DFT results

Formula; Case; Theory; Remark; Result
amorphous In-Ga-O with In:Ga = 2:1; "O atom (bonded to 2 In and 1 Ga; 3.77 Å from the defect) at an O vacancy holding one H (charge +1; as H on metal; the missing O was bonded to 4 In; nearest metals In at 2.0 Å, In at 2.2 Å, In at 2.3 Å, In at 2.6 Å and In at 3.6 Å)"; HSE06 on r2SCAN geometries; "such values missed their lab check; a learned potential made the glass"; C_Q(¹⁷O) -3.46 MHz
amorphous multicomponent oxide with In, Ga and Zn cations in a mole ratio of 3:2:1; "O atom (bonded to 3 In and 1 Ga; to 2 In and 1 Ga without the defect; 3.45 Å from the defect) at interstitial H (charge -1; as a hydroxyl; nearest metals Zn at 2.2 Å, Zn at 2.4 Å, Zn at 2.5 Å, In at 3.0 Å and In at 3.1 Å)"; LAK on r2SCAN geometries; "such values missed their lab check; a learned potential made the glass; the structure isn't a minimum in HSE06; it may ionize in a larger cell; metals trap two of the electrons, and in HSE06 such forms are almost never as stable as charge +1"; C_Q(¹⁷O) -2.30 MHz
amorphous multicomponent oxide with In, Ga and Zn cations in a mole ratio of 2:1:3; "O atom (bonded to 2 In, 1 Ga and 1 Zn; 2.81 Å from the defect) at an O vacancy with one H 3.6 Å away (charge -1; as H on metal; the missing O was bonded to 1 In, 2 Ga and 1 Zn; the metals nearest to the vacant site are Ga at 1.3 Å, In at 1.7 Å, Zn at 2.7 Å, Ga at 3.1 Å and Zn at 3.3 Å)"; HSE06 on r2SCAN geometries; "such values missed their lab check; a learned potential made the glass; metals trap two of the electrons, and in HSE06 such forms are almost never as stable as charge +1"; C_Q(¹⁷O) 2.72 MHz
amorphous In-Ga-O with In:Ga = 1:5; O atom (bonded to 3 Ga at 1.84 to 1.95 Å) (the lower in coupling of 2 such), defect-free quenched configuration #7; HSE06 on r2SCAN geometries; "such values missed their lab check; a learned potential made the glass"; C_Q(¹⁷O) 5.26 MHz
amorphous multicomponent oxide with In, Ga and Zn cations in a mole ratio of 3:1:2; "O atom (bonded to 1 In, 1 Ga and 1 Zn; 2.91 Å from the defect) at an O vacancy holding one H (charge -1; as H on metal; the missing O was bonded to 1 In and 3 Zn; nearest metals Zn at 1.7 Å, Zn at 1.9 Å, In at 2.0 Å, Zn at 2.1 Å and Zn at 3.3 Å)"; r2SCAN; "such values missed their lab check; a learned potential made the glass; it may ionize in a larger cell; metals trap two of the electrons, and in HSE06 such forms are almost never as stable as charge +1"; "C_Q(¹⁷O) 5.87 MHz; asymmetry parameter of the nuclear quadrupole interaction 0.15"
amorphous In-Zn-O with In:Zn = 1:1; "O atom (bonded to 3 In and 1 Zn; 3.56 Å from the defect) at an O vacancy with one H 2.0 Å away (charge -1; as H on metal; the missing O was bonded to 3 In and 1 Zn; the metals nearest to the vacant site are Zn at 1.5 Å, In at 2.0 Å, In at 2.3 Å, In at 2.8 Å and In at 3.0 Å)"; r2SCAN; "such values missed their lab check; a learned potential made the glass; it may ionize in a larger cell; metals trap two of the electrons, and in HSE06 such forms are almost never as stable as charge +1; the sign means little, as η is near 1"; "C_Q(¹⁷O) -1.46 MHz; asymmetry parameter of the nuclear quadrupole interaction 0.97"
amorphous Ga-Zn-O with Ga:Zn = 1:1; "O atom (bonded to 2 Ga and 1 Zn; to 2 Ga without the defect; 3.82 Å from the defect) at an O vacancy holding one H (charge -1; as H on metal; the missing O was bonded to 2 Ga and 1 Zn; nearest metals Ga at 1.8 Å, Ga at 1.8 Å, Zn at 2.4 Å, Zn at 3.0 Å and Zn at 3.3 Å)"; r2SCAN; "such values missed their lab check; a learned potential made the glass; metals trap two of the electrons"; "C_Q(¹⁷O) 5.28 MHz; asymmetry parameter of the nuclear quadrupole interaction 0.77"
amorphous In-Ga oxide (In:Ga = 1:2); "O atom (bonded to 3 Ga; 2.44 Å from the defect) at an O vacancy with two H 3.5 and 4.1 Å away (charge 0; as two H on metals; the missing O was bonded to 1 In and 2 Ga; the metals nearest to the vacant site are Ga at 2.0 Å, In at 2.0 Å, Ga at 2.3 Å, In at 3.0 Å and In at 3.5 Å)"; r2SCAN; "such values missed their lab check; a learned potential made the glass"; "C_Q(¹⁷O) 3.99 MHz; asymmetry parameter of the nuclear quadrupole interaction 0.63"
amorphous In-Zn oxide (In:Zn = 1:2); O atom (bonded to 4 Zn at 1.93 to 2.17 Å), defect-free, quenched sample 3; HSE06 on r2SCAN geometries; "such values missed their lab check; a learned potential made the glass"; C_Q(¹⁷O) -2.70 MHz
amorphous multicomponent oxide with In, Ga and Zn cations in a mole ratio of 1:3:6; "O atom (bonded to 1 Ga and 3 Zn; 2.93 Å from the defect) at an O vacancy holding two H (charge 0; as two H on metals; the missing O was bonded to 1 Ga and 3 Zn; nearest metals Ga at 1.6 Å, Zn at 2.1 Å, Zn at 2.2 Å, Zn at 2.7 Å and Zn at 3.4 Å)"; HSE06 on r2SCAN geometries; "such values missed their lab check; a learned potential made the glass"; C_Q(¹⁷O) -2.79 MHz
amorphous In-Ga-O with In:Ga = 1:1; O atom (bonded to 1 In and 2 Ga at 1.86 to 2.08 Å), defect-free quenched configuration #8; r2SCAN; "such values missed their lab check; a learned potential made the glass"; "C_Q(¹⁷O) 4.63 MHz; asymmetry parameter of the nuclear quadrupole interaction 0.86"
amorphous Ga-Zn-O with Ga:Zn = 1:5; "O atom (bonded to 4 Zn; 3.88 Å from the defect) at an O vacancy (charge +2; the missing O was bonded to 4 Zn; nearest metals Zn at 2.3 Å, Zn at 2.4 Å, Zn at 2.6 Å, Zn at 3.3 Å and Zn at 3.4 Å)"; LAK on r2SCAN geometries; "such values missed their lab check; a learned potential made the glass"; C_Q(¹⁷O) -2.88 MHz
amorphous Ga-Zn oxide (Ga:Zn = 1:2); "O atom (bonded to 4 Zn; to 3 Zn without the defect; 3.15 Å from the defect) at an O vacancy holding one H (charge +1; as H on metal; the missing O was bonded to 2 Ga and 1 Zn; nearest metals Ga at 2.1 Å, Zn at 2.3 Å, Ga at 2.4 Å, Ga at 3.0 Å and Zn at 3.2 Å)"; LAK on r2SCAN geometries; "such values missed their lab check; a learned potential made the glass; includes a lasting rearrangement of the glass"; C_Q(¹⁷O) 1.58 MHz
amorphous Ga-Zn-O with Ga:Zn = 5:1; "O atom (bonded to 2 Ga and 2 Zn; 3.67 Å from the defect) at interstitial H (charge -1; as a hydroxyl; nearest metals Ga at 2.4 Å, Ga at 2.6 Å, Zn at 2.6 Å, Ga at 2.7 Å and Zn at 2.9 Å)"; HSE06 on r2SCAN geometries; "such values missed their lab check; a learned potential made the glass; metals trap two of the electrons; includes a lasting rearrangement of the glass"; C_Q(¹⁷O) -3.25 MHz
amorphous InGaZnO4 (cooled at 3 K/ps); "O atom (bonded to 4 In; 3.82 Å from the defect) at an O vacancy holding two H (charge +2; as one H on metal and a hydroxyl; the missing O was bonded to 2 In and 2 Zn; nearest metals In at 2.1 Å, In at 2.1 Å, Zn at 2.2 Å, Zn at 2.5 Å and Ga at 3.4 Å)"; LAK on r2SCAN geometries; "such values missed their lab check; a learned potential made the glass; the sign means little, as η is near 1"; C_Q(¹⁷O) -1.21 MHz
amorphous In-Zn-O with In:Zn = 2:1; "O atom (neighbours Zn at 1.96 Å (which has 4 O), In at 2.10 Å (6 O), In at 2.22 Å (5 O); 2.36 Å from the defect) at an O vacancy with one H 4.4 Å away (charge -1; as H on metal; the missing O was bonded to 2 In and 2 Zn; the metals nearest to the vacant site are In at 1.8 Å, In at 2.0 Å, Zn at 2.2 Å, Zn at 3.2 Å and In at 3.5 Å)"; r2SCAN; "such values missed their lab check; a learned potential made the glass; the structure isn't a minimum in HSE06; it may ionize in a larger cell; metals trap two of the electrons, and in HSE06 such forms are almost never as stable as charge +1"; "C_Q(¹⁷O) 4.82 MHz; asymmetry parameter of the nuclear quadrupole interaction 0.51"
amorphous multicomponent oxide with In, Ga and Zn cations in a mole ratio of 4:1:1; "O atom (bonded to 1 In and 2 Zn; 3.13 Å from the defect) at an O vacancy holding one H (charge -1; as H on metal; the missing O was bonded to 2 In, 1 Ga and 1 Zn; nearest metals In at 1.7 Å, Ga at 1.8 Å, Zn at 2.3 Å, In at 2.5 Å and Zn at 3.8 Å)"; r2SCAN; "such values missed their lab check; a learned potential made the glass; metals trap two of the electrons, and in HSE06 such forms are almost never as stable as charge +1"; "C_Q(¹⁷O) 5.11 MHz; asymmetry parameter of the nuclear quadrupole interaction 0.33"
amorphous In-Ga-Zn oxide (In:Ga:Zn = 10:1:1); O atom (bonded to 2 In, 1 Ga and 1 Zn at 1.91 to 2.32 Å), defect-free, quenched sample 7; r2SCAN; "such values missed their lab check; a learned potential made the glass"; "C_Q(¹⁷O) -2.46 MHz; asymmetry parameter of the nuclear quadrupole interaction 0.62"
amorphous In-Ga-Zn oxide (In:Ga:Zn = 2:3:1); "O atom (bonded to 2 In and 1 Zn; to 1 In, 2 Ga and 1 Zn without the defect; 2.55 Å from the defect) at an O vacancy (charge +2; the missing O was bonded to 2 Ga and 1 Zn; nearest metals Zn at 2.2 Å, In at 2.5 Å, Ga at 2.7 Å, Ga at 3.0 Å and Zn at 3.2 Å)"; LAK on r2SCAN geometries; "such values missed their lab check; a learned potential made the glass"; C_Q(¹⁷O) 4.64 MHz
amorphous In-Zn-O with In:Zn = 1:5; O atom (bonded to 1 In and 3 Zn at 1.94 to 2.17 Å), defect-free quenched configuration #4; r2SCAN; "such values missed their lab check; a learned potential made the glass; the sign means little, as η is near 1"; "C_Q(¹⁷O) 2.61 MHz; asymmetry parameter of the nuclear quadrupole interaction 0.92"
amorphous multicomponent oxide with In, Ga and Zn cations in a mole ratio of 3:1:1; O atom (bonded to 2 In and 1 Ga at 1.85 to 2.19 Å), defect-free quenched configuration #5; r2SCAN; "such values missed their lab check; a learned potential made the glass"; "C_Q(¹⁷O) 5.27 MHz; asymmetry parameter of the nuclear quadrupole interaction 0.50"
amorphous Ga-Zn oxide (Ga:Zn = 2:1); "O atom (bonded to 3 Ga; 2.47 Å from the defect) at an O vacancy with one H 2.0 Å away (charge -1; as H on metal; the missing O was bonded to 2 Ga and 2 Zn; the metals nearest to the vacant site are Ga at 1.5 Å, Zn at 1.6 Å, Ga at 2.0 Å, Zn at 2.7 Å and Zn at 2.8 Å)"; HSE06 on r2SCAN geometries; "such values missed their lab check; a learned potential made the glass; metals trap two of the electrons"; C_Q(¹⁷O) 5.28 MHz
amorphous multicomponent oxide with In, Ga and Zn cations in a mole ratio of 1:4:1; "O atom (bonded to 2 In and 1 Ga; 2.57 Å from the defect) at an O vacancy (charge 0; the missing O was bonded to 1 In and 2 Ga; nearest metals In at 1.2 Å, Ga at 1.6 Å, Ga at 3.2 Å, Ga at 3.3 Å and Ga at 3.4 Å)"; r2SCAN; "such values missed their lab check; a learned potential made the glass; includes a lasting rearrangement of the glass"; "C_Q(¹⁷O) 5.35 MHz; asymmetry parameter of the nuclear quadrupole interaction 0.59"
amorphous multicomponent oxide with In, Ga and Zn cations in a mole ratio of 2:1:2; "O atom (bonded to 4 In; 3.98 Å from the defect) at interstitial H (charge -1; as a hydroxyl; nearest metals In at 2.6 Å, In at 2.7 Å, Ga at 2.7 Å, In at 2.8 Å and In at 3.0 Å)"; HSE06 on r2SCAN geometries; "such values missed their lab check; a learned potential made the glass; it may ionize in a larger cell; metals trap two of the electrons, and in HSE06 such forms are almost never as stable as charge +1; includes a lasting rearrangement of the glass"; C_Q(¹⁷O) -2.61 MHz
amorphous In-Zn-O with In:Zn = 5:1; "O atom (bonded to 4 In; to 3 In without the defect; 3.06 Å from the defect) at an O vacancy (charge +2; the missing O was bonded to 4 In; nearest metals In at 1.8 Å, In at 2.4 Å, In at 2.9 Å, In at 3.0 Å and Zn at 3.2 Å)"; HSE06 on r2SCAN geometries; "such values missed their lab check; a learned potential made the glass"; C_Q(¹⁷O) -2.47 MHz
amorphous In-Zn oxide (In:Zn = 1:3); "O atom (neighbours Zn at 2.06 Å (which has 3 O), In at 2.12 Å (5 O), In at 2.17 Å (5 O), In at 2.33 Å (6 O); 2.72 Å from the defect) at an O vacancy (charge 0; the missing O was bonded to 1 In and 3 Zn; nearest metals Zn at 1.6 Å, Zn at 1.8 Å, Zn at 1.8 Å, In at 2.6 Å and Zn at 3.1 Å)"; LAK on r2SCAN geometries; "such values missed their lab check; a learned potential made the glass"; "C_Q(¹⁷O) -3.55 MHz; asymmetry parameter of the nuclear quadrupole interaction 0.45"
amorphous multicomponent oxide with In, Ga and Zn cations in a mole ratio of 5:1:6; "O atom (bonded to 1 In, 1 Ga and 2 Zn; to 1 In, 1 Ga and 1 Zn without the defect; 3.66 Å from the defect) at an O vacancy holding one H (charge +1; as H on metal; the missing O was bonded to 2 In and 2 Zn; nearest metals Zn at 2.0 Å, In at 2.1 Å, In at 2.1 Å, Ga at 3.7 Å and Ga at 3.7 Å)"; r2SCAN; "such values missed their lab check; a learned potential made the glass; includes a lasting rearrangement of the glass"; "C_Q(¹⁷O) 2.65 MHz; asymmetry parameter of the nuclear quadrupole interaction 0.82"
amorphous multicomponent oxide with In, Ga and Zn cations in a mole ratio of 1:1:2; O atom (bonded to 1 In, 1 Ga and 2 Zn at 1.89 to 2.23 Å), defect-free quenched configuration #8; r2SCAN; "such values missed their lab check; a learned potential made the glass"; "C_Q(¹⁷O) -1.69 MHz; asymmetry parameter of the nuclear quadrupole interaction 0.66"
In2O3 with an amorphous structure; "O atom (neighbours In at 2.10 Å (which has 6 O), In at 2.15 Å (6 O), In at 2.18 Å (5 O), In at 2.45 Å (6 O); 2.57 Å from the defect) at interstitial H (charge -1; as H on metal; nearest metals In at 1.9 Å, In at 2.0 Å, In at 2.8 Å, In at 3.3 Å and In at 3.6 Å)"; HSE06 on r2SCAN geometries; "such values missed their lab check; a learned potential made the glass; usually not the lowest form at this charge"; "C_Q(¹⁷O) 3.42 MHz; asymmetry parameter of the nuclear quadrupole interaction 0.71"
Ga2O3 with an amorphous structure; "O atom (bonded to 3 Ga; 2.56 Å from the defect) at an O vacancy holding two H (charge +2; as one H on metal and a hydroxyl; the missing O was bonded to 3 Ga; nearest metals Ga at 1.9 Å, Ga at 2.3 Å, Ga at 2.5 Å, Ga at 2.7 Å and Ga at 2.9 Å)"; LAK on r2SCAN geometries; "such values missed their lab check; a learned potential made the glass"; C_Q(¹⁷O) 4.80 MHz
amorphous multicomponent oxide with In, Ga and Zn cations in a mole ratio of 1:2:1; "O atom (bonded to 3 Ga; 3.62 Å from the defect) at an O vacancy holding one H (charge +1; as H on metal; the missing O was bonded to 1 In, 1 Ga and 1 Zn; nearest metals Ga at 1.8 Å, Zn at 2.3 Å, In at 2.6 Å, Ga at 3.2 Å and Zn at 3.3 Å)"; LAK on r2SCAN geometries; "such values missed their lab check; a learned potential made the glass"; C_Q(¹⁷O) 4.79 MHz
amorphous multicomponent oxide with In, Ga and Zn cations in a mole ratio of 1:3:2; "O atom (bonded to 1 Ga and 2 Zn; 3.50 Å from the defect) at an O vacancy (charge 0; the missing O was bonded to 2 Ga and 1 Zn; nearest metals Ga at 1.5 Å, Ga at 1.6 Å, Zn at 1.9 Å, Ga at 3.5 Å and Zn at 3.5 Å)"; r2SCAN; "such values missed their lab check; a learned potential made the glass"; "C_Q(¹⁷O) 4.22 MHz; asymmetry parameter of the nuclear quadrupole interaction 0.85"